formula, symmetry, theory, formation enthalpy [eV per atom], experiment
triclinic nickel aluminum tungsten oxide (NiAlW₂O₈), P1, r2SCAN+U, -2.26, -
RbSc5Te8, C2/m, r2SCAN+rVV10, -1.47, -
rhombohedral lanthanum yttrium oxide (La₃YO₆), R3̄, SCAN, -3.77, -
tetragonal KZnAsO₄, I4̄, r2SCAN, -1.69, -
orthorhombic copper cadmium aluminum sulfide (CuCdAlS₃), C222₁, r2SCAN, -0.90, -
beta-Ga2Se3, Cc, r2SCAN, -0.70, Ga2Se3 (phase not stated): formation enthalpy -406 kJ/mol
BaBAsO5, P3121, r2SCAN, -2.40, -
orthorhombic intermetallic CaPtGa₂, Cmcm, r2SCAN, -0.86, -
Mn3CoP4, Pm, r2SCAN, -0.54, -
monoclinic nickel boride (Ni₅B₂), C2/c, r2SCAN, -0.26, -
rhombohedral intermetallic VCo₂Pd, R3̄m, r2SCAN, -0.07, -
monoclinic FeC₂O₄·2H₂O, -, r2SCAN+rVV10, -1.18, -